Task: estimate the optB88-vdW//r2SCAN+rVV10 result for bis(cyclopentadienyl)dimethylhafnium adsorbed on a full inhibitor layer of 3-hexyne (bound by hexyne → C6H9* + ½ H2; 3.2 per nm²) on clean Ru(0001) (1.57 nm² cell) (remark: not checked against measurements).
Answer: E_ads of the molecule (negative = bound) -0.82 eV

Task: estimate the optB88-vdW//r2SCAN+rVV10 result for tricarbonyl(trimethylenemethane)ruthenium adsorbed on a full inhibitor layer of (dimethylamino)trimethylsilane (bound by SiMe3(NMe2) → SiC5H14N* + ½ H2; 1.9 per nm²), less one molecule per cell, on clean Ir(111) (1.59 nm² cell) (remark: not checked against measurements).
Answer: E_ads of the molecule (negative = bound) -1.01 eV

Task: estimate the r2SCAN+rVV10 result for HfCl4 adsorbed on a full inhibitor layer of CF3C2H4SH (bound by CF3C2H4SH → C3H4SF3* + ½ H2; 6.1 per nm²), less one molecule per cell, on bare Cu(111) (1.48 nm² cell) (remark: not checked against measurements; the reference layer relaxed to a lower form).
Answer: E_ads of the molecule (negative = bound) -0.44 eV

Task: estimate the rev-vdW-DF2//r2SCAN+rVV10 result for H2 adsorbed on a full inhibitor layer of butanethiol (bound by BuSH + OH* → C4H9S* + H2O; 3.8 per nm²) on disordered RuO₂ on Ru(0001) with an OH density of 3.8 nm⁻² (ruthenium native-oxide model) (1.57 nm² cell) (remark: r2SCAN+rVV10 missed its lab check on layers' densities and losses; a structure isn't fully relaxed; its electronic state is in doubt; one patch of a glass that a learned potential made).
Answer: E_ads of the molecule (negative = bound) -0.27 eV

Task: estimate the optB88-vdW//r2SCAN+rVV10 result for Mo(CO)6 adsorbed on a full inhibitor layer of iodoethane (bound by EtI → C2H5* + I*; 1.7 per nm²), less one molecule per cell, on clean TiN(100) (1.78 nm² cell) (remark: not checked against measurements; its electronic state is in doubt).
Answer: E_ads of the molecule (negative = bound) -1.26 eV

Q: What does rev-vdW-DF2//r2SCAN+rVV10 give for H2 adsorbed on a full inhibitor layer of acetylacetone (enol) (bound by Hacac → C5H7O2* + H*; 2.6 per nm²) on bare C54 TiSi₂(001) surface (1.57 nm² cell) (remark: r2SCAN+rVV10 missed its lab check on layers' densities and losses; the slab has a lower form)?
A: The E_ads of the molecule (negative = bound) is -0.07 eV.

Task: estimate the optB88-vdW//r2SCAN+rVV10 result for H2 adsorbed on amorphous WO₃ with 4.1 OH/nm² (native-oxide model for W) after O-H* + MoO₂Br₂ → O-MoO₂Br* + HBr (1.46 nm² cell) (remark: not checked against measurements; one patch of a glass that a learned potential made).
Answer: E_ads of the molecule (negative = bound) -0.14 eV

Task: estimate the HSE06-D3(BJ)//r2SCAN+rVV10 result for H2 adsorbed on AlN(0001), with NH2 on three in four of the top Al atoms and NH3 on the rest, carrying the product of N-H* + Mo(NMe2)4 → N-Mo(NMe2)3* + HNMe2 (1.00 nm² cell) (remark: not checked against measurements; the polar slab has an unscreened field; the precursor's own reaction is doubtful; the reference surface relaxed to a lower form).
Answer: E_ads of the molecule (negative = bound) -0.10 eV

Task: estimate the r2SCAN+rVV10 result for tetrakis(dimethylamido)hafnium adsorbed on a full inhibitor layer of 1,2-ethanedithiol (bound by ethanedithiol + NH2* → C2H5S2* + NH3; 3.4 per nm²) on amorphous Si3N4 with 4.3 NH2 and 4.3 NH per nm² (1.16 nm² cell) (remark: not checked against measurements; one patch of a glass that a learned potential made; the reference layer relaxed to a lower form; the slab has a lower form).
Answer: E_ads of the molecule (negative = bound) -0.81 eV

Q: What does optB88-vdW//r2SCAN+rVV10 give for tetrakis(tert-butoxo)hafnium adsorbed on a full inhibitor layer of ethanol (bound by EtOH + OH* → C2H5O* + H2O; 5.9 per nm²), less one molecule per cell, on amorphous HfO₂ with 6.7 OH per 100 Å² of surface (1.19 nm² cell) (remark: not checked against measurements; crowded by its periodic images; one patch of a glass that a learned potential made)?
A: The E_ads of the molecule (negative = bound) is -1.54 eV.

Task: estimate the optB88-vdW//r2SCAN+rVV10 result for tetrakis(dimethylamido)hafnium adsorbed on a full inhibitor layer of butanethiol (bound by BuSH → C4H9S* + ½ H2; 6.1 per nm²), less one molecule per cell, on clean W(110) (1.48 nm² cell) (remark: not checked against measurements; the reference layer relaxed to a lower form).
Answer: E_ads of the molecule (negative = bound) -0.87 eV

Task: estimate the HSE06-D3(BJ)//r2SCAN+rVV10 result for PH3 adsorbed on Si0.5Ge0.5(100)-(2×1), with one Cl on each dimer atom (1.22 nm² cell) (remark: not checked against measurements; one random arrangement of the alloy).
Answer: E_ads of the molecule (negative = bound) -0.19 eV

Task: estimate the r2SCAN+rVV10 result for bis(ethylcyclopentadienyl)ruthenium adsorbed on a full inhibitor layer of butanethiol (bound by BuSH + OH* → C4H9S* + H2O; 5.5 per nm²) on hydroxyl-covered wurtzite ZnO(0001) (bridging OH coverage 5.6 nm⁻²) (1.44 nm² cell) (remark: not checked against measurements; the polar slab has an unscreened field).
Answer: E_ads of the molecule (negative = bound) -0.49 eV

Q: What does HSE06-D3(BJ)//r2SCAN+rVV10 give for HfCl4 adsorbed on a full inhibitor layer of 3-hexyne (bound by hexyne + H* → C6H11*; 2.8 per nm²) on Cu2O(100) with 5.6 bridging OH per nm² (a model of copper's native oxide) (1.43 nm² cell) (remark: not checked against measurements; includes a rearrangement of the surface; it binds more strongly between the inhibitors)?
A: The E_ads of the molecule (negative = bound) is -1.39 eV.

Q: What does HSE06-D3(BJ)//r2SCAN+rVV10 give for dicarbonyl(cyclopentadienyl)cobalt adsorbed on a full inhibitor layer of acetic acid (bound by AcOH + OH* → C2H3O2* + H2O; 0.7 per nm²) on methylated amorphous SiO₂ with 2.8 × 10¹⁴ Si-CH₃/cm² and 1.4 × 10¹⁴ OH/cm² (SiOCH model) (1.45 nm² cell) (remark: not checked against measurements; one patch of a glass that a learned potential made; the slab may have a lower form)?
A: The E_ads of the molecule (negative = bound) is -0.77 eV.

Task: estimate the r2SCAN+rVV10 result for H2O adsorbed on a full inhibitor layer of butylphosphonic acid (bound by BuPO3H2 → PC4H10O3* + ½ H2; 5.2 per nm²) on bare TaN(100) (cubic, distorted) (1.54 nm² cell) (remark: this method missed its lab check on layers' densities and losses; the ideal slab's distortion is peculiar to this cell; the reference surface relaxed to a lower form).
Answer: E_ads of the molecule (negative = bound) -0.15 eV

Q: What does rev-vdW-DF2//r2SCAN+rVV10 give for MoO2Cl2 adsorbed on a full inhibitor layer of CF3C2H4SH (bound by CF3C2H4SH → C3H4SF3* + ½ H2; 5.9 per nm²) on clean Mo(110) (1.54 nm² cell) (remark: not checked against measurements; it binds more strongly between the inhibitors; its electronic state is in doubt)?
A: The E_ads of the molecule (negative = bound) is -0.23 eV.

Task: estimate the optB88-vdW//r2SCAN+rVV10 result for tetrakis(dimethylamido)hafnium adsorbed on a full inhibitor layer of butylphosphonic acid (bound by BuPO3H2 → PC4H10O3* + H*; 2.8 per nm²), less one molecule per cell, on native cobalt oxide, modelled as wurtzite CoO(0001) with 5.7 bridging OH/nm² (1.40 nm² cell) (remark: not checked against measurements; includes a rearrangement of the surface; this method nearly closes the oxide's gap).
Answer: E_ads of the molecule (negative = bound) -1.60 eV

Q: What does HSE06-D3(BJ)//r2SCAN+rVV10 give for H2 adsorbed on amorphous Ta₂O₅ with 4.7 OH/nm² after Mo(cht)(CO)₃ → Mo(cht)(CO)₂* + CO (1.27 nm² cell) (remark: not checked against measurements; one patch of a glass that a learned potential made; the slab has a lower form)?
A: The E_ads of the molecule (negative = bound) is -0.15 eV.

Task: estimate the rev-vdW-DF2//r2SCAN+rVV10 result for TiCl4 adsorbed on a full inhibitor layer of acetylacetone (enol) (bound by Hacac + OH* → C5H7O2* + H2O; 2.0 per nm²), less one molecule per cell, on amorphous TiO2 with 4.1 OH per nm² (1.46 nm² cell) (remark: not checked against measurements; a better pose may have been missed; one patch of a glass that a learned potential made).
Answer: E_ads of the molecule (negative = bound) -0.67 eV

Q: What does r2SCAN+rVV10 give for tricarbonyl(trimethylenemethane)ruthenium adsorbed on Ge(100)-(2×1) with two H per dimer, one on each dimer atom (1.28 nm² cell) (remark: not checked against measurements)?
A: The E_ads of the molecule (negative = bound) is -0.44 eV.

Task: estimate the rev-vdW-DF2//r2SCAN+rVV10 result for tricarbonyl(trimethylenemethane)ruthenium adsorbed on a full inhibitor layer of butylphosphonic acid (bound by BuPO3H2 → PC4H10O3* + ½ H2; 4.8 per nm²), less one molecule per cell, on clean Pt(111) (1.67 nm² cell) (remark: not checked against measurements; the reference layer relaxed to a lower form).
Answer: E_ads of the molecule (negative = bound) -0.63 eV

Task: estimate the HSE06-D3(BJ)//r2SCAN+rVV10 result for H2O adsorbed on a full inhibitor layer of butylphosphonic acid (bound by BuPO3H2 + H* → PC4H10O3* + H2; 5.1 per nm²) on Si(100)-(2×1) with two H per dimer, one on each dimer atom (1.18 nm² cell) (remark: r2SCAN+rVV10 missed its lab check on layers' densities and losses).
Answer: E_ads of the molecule (negative = bound) -0.33 eV

Q: What does rev-vdW-DF2//r2SCAN+rVV10 give for Mo(CO)6 adsorbed on bare Ta(110) (1.23 nm² cell) (remark: this method missed its lab check on desorption; a bond of the adsorbed molecule is much longer than in the gas)?
A: The E_ads of the molecule (negative = bound) is -7.39 eV.

Q: What does RPBE//r2SCAN+rVV10 give for tetrakis(dimethylamido)hafnium adsorbed on bare TiC(100) (1.21 nm² cell) (remark: not checked against measurements)?
A: The E_ads of the molecule (negative = bound) is 0.76 eV.